{"formula": "HfSnSe2Te2", "sg": "Pm, monoclinic", "case": "neutral Sn antisite on the Te site (next to 2 Hf and 1 Sn), 24-atom supercell, elemental reference states", "xc": "rev-vdW-DF2", "remark": "doubtful: it includes the strain energy of another functional's geometry", "formation enthalpy [eV]": 0.46}
{"formula": "In4GaAlP6", "sg": "P1, triclinic", "case": "neutral Ga antisite on the In site (site 2 of 4), 36-atom supercell, elemental reference states", "xc": "PET-MAD-S 1.6 (machine-learned potential)", "formation enthalpy [eV]": -0.22}
{"formula": "4H-zinc sulfide", "sg": "P63mc, hexagonal", "case": "neutral vacant Zn site (site 2 of 2), 32-atom host supercell, S-rich regime", "xc": "GGA-PBEsol", "formation enthalpy [eV]": 2.39}
{"formula": "YSi2TaO8", "sg": "I-4", "case": "neutral Si vacancy (site 1 of 2), 24-atom cell, from the pure elements", "xc": "SevenNet-l3i5 (machine-learned potential)", "formation enthalpy [eV]": 12.99}